DFT results

The band of the antisymmetric Hf-Cl stretch of Cl bonded to Hf (one mode per cell) at the reacting site after the step Hf-O-H* + HfCl4 → Hf-O-HfCl3* + HCl (earlier: HfCl4 binds at O-H and loses Cl as HCl, then H2O replaces the grafted group's Cl with OH, releasing HCl (three times)) on OH-terminated α-cristobalite SiO<sub>2</sub>(101) with 4.9 single Si-OH groups per nm² (slab model with a cell area of 1.6 nm²) was studied in DFT (PBEsol) (remark: not checked against measurements; the product may have lower forms; less sure, as it couples to atoms that were held), where its IR intensity per cell from the dynamic dipole normal to the surface equals 0.7 km/mol.